Computed values

ZrTi2Nb (P-3m1) was studied in DFT-r2SCAN, where its density equals 6.06 g/cm³, its energy above competing phases equals 36 meV/atom, its cohesive energy equals 5.34 eV/atom and its states at Fermi level equals 0.98 per eV per atom.
Within DFT-r2SCAN, CrFeGe (P-3m1) is found to have a density of 7.79 g/cm³, an energy above competing phases of 62 meV/atom, a cohesive energy of 3.99 eV/atom and a states at Fermi level of 0.53 per eV per atom.
Within DFT-PBEsol, MnFeNi2B2 (P-42m) is found to have a density of 8.08 g/cm³, an energy above competing phases of 44 meV/atom and a states at Fermi level of 0.86 per eV per atom.
LiMgGaAlPbBi (Pm, No. 6) was studied in DFT-r2SCAN, where its density equals 6.21 g/cm³, its energy above competing phases equals 43 meV/atom, its cohesive energy equals 2.70 eV/atom and its states at Fermi level equals 0.22 per eV per atom.
Within DFT-r2SCAN, LaGaO2 (P2_1, No. 4) is found to have a density of 5.91 g/cm³, an energy above competing phases of 84 meV/atom, a cohesive energy of 5.81 eV/atom and a states at Fermi level of 0.07 per eV per atom.
Mg5SiP2 (Cc, No. 9) was studied in r2SCAN+rVV10, where its density equals 2.04 g/cm³, its energy above competing phases equals 36 meV/atom and its cohesive energy equals 3.17 eV/atom.
Within DFT-r2SCAN, CrSi3 (C2/m, No. 12) is found to have a density of 3.91 g/cm³, an energy above competing phases of 105 meV/atom, a cohesive energy of 4.47 eV/atom and a states at Fermi level of 0.14 per eV per atom.
CoSiTe4 (P2/m) was studied in r2SCAN+rVV10, where its density equals 6.75 g/cm³, its energy above competing phases equals 80 meV/atom, its cohesive energy equals 3.39 eV/atom and its states at Fermi level equals 0.42 per eV per atom.